MgO (space group Fm-3m), B on Mg's site, charge +1, B relaxed off the site, no free-carrier scattering, 1e20 defects/cm³ / PBEsol (partly with r2SCAN force constants) + T-matrix and Boltzmann transport (remark: the same calculation in r2SCAN missed its lab check on dopants that give free carriers; the defect's scattering is probably a little low) / average defect scattering rate of 2 THz phonons from the force-constant difference alone: 1.1 ns⁻¹ / average defect scattering rate of 3 THz phonons from the force-constant difference alone: 5.2 ns⁻¹ / average defect scattering rate of 4 THz phonons from the force-constant difference alone: 17 ns⁻¹ / average defect scattering rate of 6 THz phonons from the force-constant difference alone: 190 ns⁻¹ / average defect scattering rate of 8 THz phonons from the force-constant difference alone: 150 ns⁻¹ / average defect scattering rate of 12 THz phonons from the force-constant difference alone: 220 ns⁻¹
reaction Co(tmeda)Cl2(g) + Si3H8(g) → CoSi2(s) + tmeda(g) + SiCl2(g) + 4 H2(g), tmeda: tetramethylethylenediamine / ωB97M(2) with measured sublimation enthalpies and rev-vdW-DF2's formation energy of the solid (remark: the same calculation in ωB97M-V missed its lab check) / ΔH(298 K) of reaction: -0.60 eV
hydrogen interstitial defect in amorphous In-Sn-Zn oxide of metal composition In:Sn:Zn = 3:1:2, 145-atom model no. 1, EF = E_CBM, chemical potential from ½H2 / r²SCAN (remark: a learned potential made the glass; the activation energy is too high, to judge by measurements) / E_f + Em (lowest formation energy, long-range migration barrier), q = +1: -0.29 eV
gaseous SiH2Me2, name: dimethylsilane / ωB97M-V without VV10//ωB97X-D3(BJ) (remark: not checked against measurements) / isotropic static electronic polarizability: 8.13 Å3
short-circuited TiN(111)/Hf0.5Zr0.5O2(001)/TiN(111) capacitor with a polar Pca2_1 film and Ti-terminated electrodes, 8 cation planes thick, ordered alloy, rock-salt TiN strained to fit the film, abrupt single-domain model, polarization counted from cubic fluorite, with 1/2 O added for each outermost cation at its top interface, polarized away from the top interface, at the interface that the polarization points toward / r2SCAN+rVV10 (remark: not checked against measurements; the film became distorted at an interface; the film reconstructed here) / areal density of contacts between oxygen in the film and titanium in the electrode: 22.7 per nm² / length of the shortest contact between oxygen in the film and titanium in the electrode: 2.09 angstrom / ⟨d⟩ of O(film)–Ti(electrode) contacts: 2.19 angstrom / areal density of contacts between hafnium in the film and titanium in the electrode: 12.6 per nm² / length of the shortest contact between hafnium in the film and titanium in the electrode: 2.86 angstrom / ⟨d⟩ of Hf(film)–Ti(electrode) contacts: 3.27 angstrom
In-Ga-Zn oxide (amorphous, 2:2:1 metal atomic ratio), Zn atom (bonded to 5 O at 1.98 to 2.27 Å), defect-free, melt-quenched sample 4 / r2SCAN with semicore states (remark: such values missed their lab check; a learned potential made the glass) / C_Q (e²qQ/h) of ⁶⁷Zn: -16.4 MHz
the aqueous oxidation of the Si-Si bond of Si(OH)3-SiH3 (a cluster model of silicon) by Cl2, 3 further explicit waters, etchant at 1 mol/L, one-step oxidation / DLPNO-CCSD(T)/CBS//B3LYP-D4 plus ωB97M-V/SMD solvation (remark: this method missed its lab check; the change with temperature is unreliable) / log10 of the pseudo-first-order Eyring rate constant per bond in s⁻¹ at 80 °C and 1 mol/L etchant: -1.3
bare (0001)-oriented β-Si3N4 surface, O atom (bonded to C, and to Si of the surface; accepting an H bond from O) of intact adsorbed acetylacetone (enol), θ = 0.67 nm⁻² / r2SCAN on r2SCAN+rVV10 geometries (remark: the surface is metastable, as it has a lower form; at best metastable, as a reacted form is lower) / ground-state QTAIM charge of O: -1.28 e / atoms-in-molecules (AIM) charge on O with the core vacancy present and its charge counted: -0.76 e / Bader electron gain ΔN of the adsorbate in response to core ionization (overestimates the transferred charge): 0.32
bare Mo(110), MoCl5 adsorbed on a full inhibitor layer of butanethiol (bound by BuSH → C4H9S* + ½ H2; 5.9 per nm²), 1.54 nm² cell / transition-state theory on rev-vdW-DF2//r2SCAN+rVV10 (remark: not checked against measurements; each molecule is taken to wait as the bound ion; it binds more strongly between the inhibitors; the adsorbed precursor is ionized, so this holds only at about one per cell; with estimated vibrations) / Arrhenius activation energy of molecular desorption at 400 °C: 1.18 eV / common logarithm of k_des in s⁻¹ for the molecularly adsorbed species leaving intact at 250 °C: 5.4 / common logarithm of k_des in s⁻¹ for the molecularly adsorbed species leaving intact at 400 °C: 8.0 / common logarithm of k_des in s⁻¹ for the molecularly adsorbed species leaving intact at 550 °C: 9.6
amorphous InGaZnO4 cooled from the melt at 3 K/ps, H atom (neighbours Zn at 1.61 Å (which has 3 O), In at 2.02 Å (4 O); nearest O at 2.59 and 2.65 Å) at an O vacancy holding one H (charge -1; as H on metal; the missing O was bonded to 2 In, 1 Ga and 1 Zn; nearest metals In at 1.3 Å, In at 2.1 Å, Ga at 2.3 Å, Zn at 2.7 Å and Ga at 3.4 Å) / LAK on r2SCAN geometries (remark: such values missed their lab check, which had only other elements; a learned potential made the glass; metals trap two of the electrons, and in HSE06 such forms are almost never as stable as charge +1) / ²H quadrupole coupling constant C_Q: 0.064 MHz / EFG tensor asymmetry: 0.23
the reaction AlH(N(CH3)2)* → Al(N(CH3)2)* + H* on Al/Co-terminated CoAl(110) / optB88-vdW//rev-vdW-DF2 (remark: this method puts whole depositions too far uphill) / ΔE of reaction with adsorbates at infinite separation: -0.11 eV
amorphous In-Ga-Zn oxide (In:Ga:Zn = 3:1:1), O atom (neighbours In at 2.09 Å (which has 6 O), In at 2.14 Å (6 O), In at 2.18 Å (6 O), In at 2.48 Å (5 O)), defect-free, quenched sample 4, 1 eV broadening, energy scale calibrated to ZnO's measured peak / r2SCAN with a full core hole (remark: such values missed their lab check; a learned potential made the glass) / photon energy at which the O K-edge absorption cross section first reaches 0.25 Mb: 531.41 eV / centre of gravity of the oxygen K-edge X-ray absorption spectrum over 528–548 eV: 538.24 eV / O K-edge NEXAFS peak position (1st of 2): 532.9 eV / O K-edge absorption peak energy (2nd of 2 peaks): 537.9 eV